Formula & Symmetry & Case & Functional & Remark & Lowest resonance frequency of phonon scattering from scattering phase shifts, sharp and broad resonances alike [THz] \\
\hline
α-Ga2O3 & R-3c & P on Ga's site, charge +2 & HSE06 (partly with r²SCAN force constants) + T-matrix & not checked against measurements; the defect's scattering is probably a little low; a charged defect's resonance can depend on the cell's size & 3.3 \\
diamond cubic silicon & Fd-3m & K interstitial, q = +1 & PBEsol (partly with r²SCAN force constants) + T-matrix & not checked against measurements & 4.3 \\
wurtzite gallium(III) nitride & P63mc & Cu interstitial, q = +1 & r²SCAN + T-matrix & not checked against measurements; the defect's scattering is probably a little low; a charged defect's resonance can depend on the cell's size & 2.7 \\
3C-SiC & F-43m & Br on C's site, charge +1 & r²SCAN + T-matrix & not checked against measurements; the defect's scattering is probably a little low; a charged defect's resonance can depend on the cell's size & 4.4 \\
ZnInGaO4 (indium gallium zinc oxide) & R3m & Ca replacing Ga, ordered cell, defect charge -1 & PBEsol (partly with r²SCAN force constants) + T-matrix & not checked against measurements; the defect's scattering is probably a little low; a charged defect's resonance can depend on the cell's size; the real, disordered material conducts heat much less well & 2.3 \\
B4 zinc(II) oxide & - & Be replacing Zn, charge-neutral & PBEsol (partly with r²SCAN force constants) + T-matrix & not checked against measurements & 5.3 \\
zinc-blende GeSi & F-43m & Fe on Si's site, ordered model, charge -2, 4 unpaired electrons & PBEsol (partly with r²SCAN force constants) + T-matrix & not checked against measurements; leaves out scattering by the defect's spin or reorientation; the real, disordered material conducts heat much less well; sensitive to a small gap between the defect's levels & 1.7 \\
bixbyite indium(III) oxide & - & V_In, In position of site symmetry S6, defect charge -3 & r²SCAN + T-matrix & not checked against measurements; the defect's scattering is probably a little low; a charged defect's resonance can depend on the cell's size; a lower structure may have been missed; this charge state may not be the stable one & 3.9 \\